Simulation summary

Calculations on CoCrIr₂ (Pmmn) with r2SCAN yield a shear modulus μ of 130 GPa and a modulus of elasticity in tension of 330 GPa.
Calculations on B3 magnesium telluride with r²SCAN+rVV10 yield a shear modulus μ of 13 GPa and a modulus of elasticity in tension of 36 GPa.
With PBEsol+DMFT at 600 K with a fixed double counting, we obtain for Ni₂Y (Fd-3m) (double counting: fixed, bands: pbesol, kelvin: 600) a smaller of the magnetic-ion shares of the valence and conduction band edge states in DMFT, taken as 0 when no gap exists or a wide band sets it of 0.00 %.
With r2SCAN, we obtain for AuLiS (Fddd) a ρ of 6.85 g/cm3, an energy relative to competing phases of -6 meV/atom and an atomisation energy per atom of 3.48 eV per atom.
Calculations on ordered YTe₀.₅S₀.₅ (R3m) with r2SCAN yield a V/N of 25.0 Å³ per atom.
Calculations on AlB2-type YB2 (P6/mmm) with PBEsol yield a net magnetization of 0.00 Bohr magnetons per atom.
With r2SCAN, we obtain for the (105) surface of Fe₂Ir (I4/mmm) a work function φ of 4.42 eV.
With r²SCAN+U, we obtain for MgMnNa₂O₄ (P2/m) a cathodic limit vs. Li of 1.91 V and a Li capacity of the first reduction step of 57 mAh/g.
Calculations on rock-salt AgF (Fm-3m) with HSE06 yield a net magnetization of 0.00 Bohr magnetons per atom.
With r²SCAN+U, we obtain for Sr6Y3Cu8FeO22 (P2/m) (remark: the magnetic order is undecided) a net magnetization of 0.12 Bohr magnetons per atom.
Calculations on Ge₃Se₂Te (P3m1) with rev-vdW-DF2 yield a V/N of 24.5 Å³ per atom.
Calculations on Na₂PtTe₂ (Cmc2₁) with the RPA on a reaction (on r²SCAN's orbitals) yield an energy released by reactive uptake of O₂ in the random-phase approximation of 4.64 eV per molecule.